LDA on r2SCAN+rVV10 geometries gives a free-standing wurtzite (P6_3mc) AlN(10-10) slab with 6 cation layers (3×2, bare, 1 In for Al per cell (92 Å²), dopants in the cation layer just beneath the outermost one) (remark: the same calculation in r2SCAN+rVV10 missed its lab check) an E_seg of In from mid-film, negative = favorable of -0.109 eV per In.